Simulation summary

rVV10 run on TiAsPO6F2 [P3m1, No. 156] finished: formation energy = -2.28 eV/atom
DFT-PBEsol run on ordered Ba0.5Ca0.5Zn0.5Cd0.5 [F-43m, No. 216] finished: density of states within about 0.2 eV of the Fermi level = 0.774 states/eV per atom, mean Fermi velocity = 4.036 10⁵ m/s, shear modulus (Hill average) = 14.41 GPa, Young's modulus (Hill average) = 37.10 GPa, elastic constant C11 = 44.04 GPa, elastic constant C12 = 21.55 GPa
DFT-PBEsol run on CaMgH2N2 [Pnnm, No. 58] finished: bulk modulus = 95 GPa
DFT (r2SCAN) run on PdPtGe2 (palladium platinum germanide) [Pmn2_1, No. 31] finished: density of states within about 0.4 eV of the Fermi level = 0.268 states/eV per atom, highest zone-centre vibration of the computed cell = 246.3 cm⁻¹, energy of mixing from PtGe and PdGe in the Pnma structure = -14.36 meV/atom
DFT (r2SCAN) run on CsCl-type FeSi, (110) in-plane biaxial strain of -1% finished: mean Fermi velocity = 1.463 10⁵ m/s, energy relative to the unstrained cell = 3.063 meV/atom, mean in-plane stress, positive in tension = -5.006 GPa
r2SCAN+rVV10 run on CsIF [I4/mmm, No. 139] finished: hole mass (harmonic mean over directions) = 1.589 m_e
DFT (r2SCAN) run on ZnSiAs2 [Pna2_1, No. 33] finished: highest zone-centre vibration of the computed cell = 407.9 cm⁻¹
DFT-PBEsol run on rock-salt ZrN [Fm-3m, No. 225], ε = +3% along [111], all other strain components zero finished: resistivity times mean free path, ρλ (in the basal plane) = 6.949 10⁻¹⁶ Ω m², resistivity times mean free path, ρλ (along c) = 6.942 10⁻¹⁶ Ω m², energy relative to the unstrained cell = 13.92 meV/atom, uniaxial stress, positive in tension = 12.39 GPa